Computed values

- SmCoGe (P4/nmm): N12 calculated VBM–CBM gap 0.00 eV
- AgYPo2 (Imma, no. 74): PET-MAD-S 1.6 (machine-learned potential) ΔHf -0.68 eV atom⁻¹
- C6H17SbN2O5 (P-1, no. 2): MACE-MPA-0+D3(BJ) (machine-learned potential) G_VRH 5.29 GPa, Young's modulus (Voigt–Reuss–Hill average) 14.43 GPa, ν_VRH 0.362
- Heusler FeCo2Ga, at a pressure of 1.5 GPa: WC N(E) within ~0.2 eV of EF 0.279 states/eV per atom, average band velocity magnitude at EF 6.044 10⁵ m/s, spin polarization ratio near the Fermi energy 56.53 %, max. atomic spin moment ms 2.739 μ_B
- AlNi (C2/m, no. 12): r²SCAN average Ni-site bond length (first coordination sphere) 2.502 angstrom
- LiCd2GaSe4 (I-4): MGGAC reciprocal of the direction-averaged inverse hole effective mass 0.479 m_0
- ilmenite NiTiO3 (R-3): r²SCAN (remark: doubtful) electron effective mass m* 2.01 m_0
- CsTcF6 (R-3m, no. 166), biaxial ε∥ = -3%, (0001) plane: r²SCAN (remark: doubtful: the average over energy may be far from the value at the Fermi level itself, and can even change the other way) N(E) within ~0.2 eV of EF 1.868 states/eV per atom
- IrSn2 (Fm-3m, no. 225), biaxial ε∥ = +0.8%, (001) plane: HSE N(E) within ~0.2 eV of EF 0.352 states/eV per atom, average band velocity magnitude at EF 8.865 10⁵ m/s
- Pd6CoAl2 (Fmmm): PBEsol+DMFT largest paramagnetic-state d-shell local moment at long times 1.888 μ_B, max. instantaneous d moment 1.981 μ_B
- Nb2MoSe4Te2 (P3m1, no. 156): rev-vdW-DF2 mean atomic volume 23.8 Å³ per atom
- Sn2TeSe (P-6m2, no. 187): r²SCAN density 6.079 g/cm3, mean nearest-neighbour (NN) spacing 3.094 angstrom, length of lattice vector a 4.276 angstrom, c-axis length 7.658 angstrom, mean Sn-site bond distance (CN = 6) 3.125 angstrom